Calculated properties

Calculations on the etch step (*O)SiCl3 + HF(g) → *OH + SiCl3F(g) (HF breaking the last Si-O back bond; once the site has reacted with 2 HCl) on α-cristobalite SiO2(101) with 4.9 single silanols per nm² (1.63 nm² cell) with r2SCAN+rVV10 (remark: this method missed its lab check on barriers) yield an E(TS) − E(adsorbed reactants) of 1.61 eV, a transition-state energy relative to the separated reactants of 0.90 eV and an energy barrier for the back reaction from the adsorbed product complex of 1.27 eV.